Simulation summary

- rutile TiO2 (P42/mnm), (001) surface, 8.8 Å film: r²SCAN E_vac − E_CBM 3.76 eV; vs measured: TiO2 (rutile, P42/mnm): electron affinity 3.9 eV (approximate)